Computed values

## Al(CH3CH(CH2)CH3)3 adsorbed on Al-terminated θ-CuAl2(001) precovered with 1.6 CH3CH(CH2)CH3 per nm², supercell area of 1.83 nm²
rev-vdW-DF2 results
remark: the layer rearranges into a lower form than its reference; an adsorbed state may be short-lived; it may split as it lands
shortest bond from adsorbate Al to surface Al: 2.71 Å
shortest bond from adsorbate C to surface Al: 2.21 Å
longest Al-C bond length within the adsorbate: 2.28 Å
longest C-C bond length within the adsorbate: 1.55 Å

## AlH₂(N(CH₃)₂) on Al₃Sc(111), mixed Al/Sc termination
rev-vdW-DF2 results
shortest bond from adsorbate Al to surface Al: 2.72 Å
shortest bond from adsorbate Al to surface Sc: 2.85 Å
shortest bond from adsorbate N to surface Al: 2.05 Å
shortest bond from adsorbate H to surface Sc: 2.03 Å
Al-N bond length within the adsorbate: 1.96 Å
C-N bond length within the adsorbate: 1.48 Å

## AlH(CH₃) adsorbed on the (110) facet of Al₃Ti with Al as the terminating layer
rev-vdW-DF2 results
shortest bond from adsorbate Al to surface Al: 2.66 Å
shortest bond from adsorbate Al to surface Ti: 2.67 Å
shortest bond from adsorbate H to surface Al: 1.73 Å
Al-C bond length within the adsorbate: 1.97 Å
C-H bond length within the adsorbate: 1.10 Å
Al-H bond length within the adsorbate: 1.84 Å

## Al(CH₃CH(CH₂)CH₃)2Br on the Al termination of Al₃Ta(110)
rev-vdW-DF2 results
remark: some starts fell apart, so it may be short-lived
shortest bond from adsorbate Al to surface Al: 2.68 Å
shortest bond from adsorbate Al to surface Ta: 2.83 Å
shortest bond from adsorbate Br to surface Al: 2.54 Å
shortest bond from adsorbate C to surface Al: 2.28 Å
Al-Br bond length within the adsorbate: 2.63 Å
longest Al-C bond length within the adsorbate: 2.20 Å